First-principles data

CaBe₅P₄ in P3̄m1 by PET-OMat-S (machine-learned potential) → formation energy per atom -0.42 eV per atom
Ba₂Rh₂Zn in R3̄m by HSE06 hybrid DFT → volume 33.6 Å³/atom